Computed values

(10-10) MnPtF<sub>6</sub> surface (R-3, rhombohedral), 6.0 Å thick layer by DFT (r2SCAN) (remark: not the ground state) -> average nearest-neighbor distance 1.905 Å, vertical distance between the film's topmost and bottommost nuclei 6.800 Å, shortest interatomic distance d<sub>min</sub> 1.723 Å
Sr<sub>2</sub>SbBr, (001)-oriented slab, thickness ≈ 10 Å, indexed as {100} in the underlying cubic cell, Bi substituted for the outermost Sb by DFT (PBEsol) -> average nearest-neighbor distance 3.228 Å, separation of the outermost nuclei along the surface normal 7.261 Å, distance from a substituted site to the nearest host atom in the film 3.254 Å